Within transition-state theory on rev-vdW-DF2//r2SCAN+rVV10, the reaction RuO4 → RuO4* (in which the surface's Si-N bond parts) at a full inhibitor layer of butylamine (bound by BuNH2 → C4H11N*; 1.7 per nm²), less one molecule per cell, on amorphous Si3N4 with 4.3×10¹⁴ cm⁻² NH2 and 4.3×10¹⁴ cm⁻² NH (1.16 nm² periodic slab, gas held at 10 Pa) (remark: not checked against measurements; a lower path may exist; from a constrained structure, not a true saddle; its edge-sharing tetrahedra may be unusually reactive; one patch of a glass that a learned potential made; the adsorbed precursor is ionized, so this holds only at about one per cell; the slab has a lower form; with estimated vibrations) is found to have a log10 of the first-order rate constant for reaction of the adsorbed species, in s⁻¹, at 250 °C of -12.1.
Within transition-state theory on HSE06-D3(BJ)//r2SCAN+rVV10, the reaction HfCl4 → HfCl3* + Cl* at a full inhibitor layer of butanethiol (bound by BuSH + OH* → C4H9S* + H2O; 3.3 per nm²) on amorphous HfO2 surface bearing 6.7 OH groups per nm² (1.19 nm² periodic slab, gas held at 10 Pa) (remark: not checked against measurements; an unconfirmed saddle; one patch of a glass that a learned potential made; with estimated vibrations) is found to have a log10 of the first-order rate constant for reaction of the adsorbed species, in s⁻¹, at 250 °C of 5.2.
Within transition-state theory on ωB97M-V//r2SCAN+rVV10, the reaction O-[C3H9Si]* + HfCl4 → O-HfCl3* + [C3H9Si]Cl at a full inhibitor layer of (dimethylamino)trimethylsilane (bound by SiMe3(NMe2) + H* → SiC3H9* + C2H7N; 2.8 per nm²) on amorphous SiO2 surface bearing 4.1 OH groups per nm² (1.45 nm² periodic slab, gas held at 10 Pa) (remark: not checked against measurements; one patch of a glass that a learned potential made; the slab has a lower form; with estimated vibrations) is found to have a log10 of the first-order rate constant for reaction of the adsorbed species, in s⁻¹, at 250 °C of 0.3.
The reaction Hf(NEtMe)4 → Hf(NEtMe)3* + NEtMe* (Hf(NEtMe)4 = tetrakis(ethylmethylamido)hafnium) at a full inhibitor layer of ethanol (bound by EtOH → C2H5O* + ½ H2; 6.7 per nm²) on bare W(110) (1.48 nm² cell, gas at 10 Pa) was studied in transition-state theory on rev-vdW-DF2//r2SCAN+rVV10 (remark: not checked against measurements; from a constrained structure, not a true saddle; the inhibitors move aside, over an unknown barrier; with estimated vibrations), where its log10 of the first-order rate constant for reaction of the adsorbed species, in s⁻¹, at 250 °C equals -46.1.
Within transition-state theory on HSE06-D3(BJ)//r2SCAN+rVV10, the reaction O-H* + HfCp(OMe)3 → O-Hf(OMe)3* + CpH (HfCp(OMe)3 = (cyclopentadienyl)trimethoxohafnium) on amorphous Al2O3 surface bearing 7.2 OH groups per nm² (1.11 nm² periodic slab, gas held at 10 Pa) (remark: r2SCAN+rVV10 missed its lab check on sticking probabilities; a higher saddle may lie on the way; a lower path may exist; crowded by its periodic images; one patch of a glass that a learned potential made; other bonds change too; the slab has a lower form; with estimated vibrations) is found to have a log10 of the first-order rate constant for reaction of the adsorbed species, in s⁻¹, at 250 °C of 3.3.
Within transition-state theory on optB88-vdW//r2SCAN+rVV10, the reaction Hf(NMe2)4 → Hf(NMe2)3* + NMe2* (Hf(NMe2)4 = tetrakis(dimethylamido)hafnium) at a full inhibitor layer of HCOOH (bound by HCOOH → CHO2* + ½ H2; 7.6 per nm²) on clean Ru(0001) (1.57 nm² periodic slab, gas held at 10 Pa) (remark: not checked against measurements; from a constrained structure, not a true saddle; the inhibitors move aside, over an unknown barrier; with estimated vibrations) is found to have a log10 of the first-order rate constant for reaction of the adsorbed species, in s⁻¹, at 250 °C of -39.1.
Within transition-state theory on optB88-vdW//r2SCAN+rVV10, the reaction Hf(NMe2)4 → Hf(NMe2)3* + NMe2* (Hf(NMe2)4 = tetrakis(dimethylamido)hafnium) at a full inhibitor layer of bis(dimethylamino)dimethylsilane (bound by SiMe2(NMe2)2 → SiC6H17N2* + ½ H2; 2.0 per nm²) on clean Mo(110) (1.54 nm² periodic slab, gas held at 10 Pa) (remark: not checked against measurements; from a constrained structure, not a true saddle; the inhibitors move aside, over an unknown barrier; with estimated vibrations) is found to have a log10 of the first-order rate constant for reaction of the adsorbed species, in s⁻¹, at 250 °C of -29.1.